DFT results

PBE gives orthorhombic BaSrTi₂O₆ (#38) (+0.75% uniaxial strain along [001]) a distance from strontium to the furthest atom in its first coordination sphere of 3.076 Å and an average lateral strain of -0.165 %. PBEsol gives RuGa (Pm-3m) (on the lattice of RuSi) (remark: without LO-TO splitting) a highest phonon wavenumber at q = 0 (without LO–TO splitting) of 269 cm^-1. PBEsol gives monoclinic ordered Ge₀.₁Si₀.₉ (#8) (+2% uniaxial strain along [010], other dimensions held) an electron band mass of 0.29 m0. PBE gives tetragonal Ru₃CoSi₆ (#116) a ΔEf of -0.48 eV per atom. PBE gives Pt2GeSi (Pmn21) a ΔEf of -0.56 eV per atom. PBE predicts that orthorhombic InAgO (#67) has a volumetric mass density of 6.365 g/cm3, a mean nearest-neighbour distance of 2.165 Å, a cell length a of 6.412 Å, a lattice parameter b of 8.450 Å, a unit cell dimension c of 4.597 Å and a mean bond length between the Ag site and its 2 nearest neighbours of 2.087 Å. PBEsol gives B2 RhAl (Pm-3m) an elastic modulus C44 of 115.9 GPa, a Poisson's ratio νH in the Hill approximation of 0.301, a polycrystalline longitudinal elastic wave velocity vl of 6.433 km s⁻¹, a transverse sound velocity vt of the polycrystalline aggregate of 3.434 km s⁻¹ and a Debye temperature from elastic constants of 482.6 K. PET-OMat-S (machine-learned potential) predicts that InGaAl2N4 (P3m1) has a ΔEf of -0.77 eV per atom. LDA predicts that CrTi3MoN5 (I4mm) (remark: not the ground state) has a density of states N(E) averaged over approximately EF ± 0.2 eV of 0.452 states/eV per atom, a spin polarisation near the Fermi level of -1.82 % and a maximum atom-resolved spin moment of 2.156 Bohr magnetons. LDA predicts that orthorhombic Ge₂O₃ (#63) (remark: without LO-TO splitting) has a highest phonon wavenumber at q = 0 (without LO–TO splitting) of 669 cm^-1. HSE06@PBE predicts that tetragonal Ca₂AlTaO₆ (#87) (-1% uniaxial strain along [100]) has a calculated minimum direct energy gap of 6.007 eV. PBEsol predicts that 4H-Ge (#194) (-2% biaxial strain in the (0001) plane) has a lowest optical phonon frequency at Γ (imaginary shown as negative) of 46.58 cm^-1.